According to DFT-HSE06, a missing oxygen atom with 2 added fluorine atoms near the interface of o-Hf₀.₅Zr₀.₅O₂(100) on a-SiO₂ (z = 5.7 Å into amorphous SiO₂, with z = 0 at interface 1) (remark: one site in one model; shallow levels aren't counted) has a stable charge across the gap of orthorhombic Hf0.5Zr0.5O2 of 0.00 e.